First-principles data

| Crystal | Space group | System | Method | Remark | Result |
|---|---|---|---|---|---|
| MgIn2TiO6 | R3 | - | r²SCAN | - | second-order elastic constant C15 2.3 GPa |
| Al4C2SeS | I-4 | - | r²SCAN | signs depend on the cell's orientation | electronic EO coefficient r63^el 1.01 pm/V; electronic EO coefficient r41^el 1.07 pm/V; electronic EO coefficient r13^el -0.05 pm/V; electronic EO coefficient r51^el -0.05 pm/V |
| C18H16MnN5O4 | P-1, #2 | - | r²SCAN+rVV10 | - | F_vib including zero-point energy at 50 K 204 meV atom⁻¹; F_vib including zero-point energy at 100 K 203 meV atom⁻¹; F_vib including zero-point energy at 200 K 198 meV atom⁻¹; F_vib including zero-point energy at 298 K 190 meV atom⁻¹; F_vib including zero-point energy at 600 K 146 meV atom⁻¹; F_vib including zero-point energy at 1000 K 51 meV atom⁻¹ |
| CaSc2Se4 | P2/m, #10 | - | HSE06+SOC | - | intrinsic σ/τ along the most conductive axis at 900 K 0.0011 ×10¹⁸ per Ω m s; second-highest principal conductivity over scattering time at 900 K without doping 0.00098 ×10¹⁸ per Ω m s; undoped σ/τ along the least conducting axis at 900 K 0.00044 ×10¹⁸ per Ω m s |
| Ca2MgFe(CO3)4 | P-1, #2 | - | r²SCAN+U | - | energy above the convex hull 1 meV atom⁻¹; theoretical density 3.08 g/cm3 |
| Ag2Sc2HfS6 | P-31m | electrons | HSE06+SOC | - | thermopower at 900 K for a doping level of 1e+18 cm⁻³ -707 μV/K; thermopower at 900 K for a doping level of 1e+19 cm⁻³ -509 μV/K; thermopower at 900 K for a doping level of 1e+20 cm⁻³ -313 μV/K; thermopower at 900 K for a doping level of 1e+21 cm⁻³ -134 μV/K |
| BaCu2Se2 | Pnma | - | r²SCAN | without LO-TO splitting | maximum zone-center phonon frequency (no LO-TO splitting) 196 cm⁻¹ |
| LiBrO4·H2O | C2/c, #15 | - | r²SCAN | - | low-frequency dielectric constant 6 |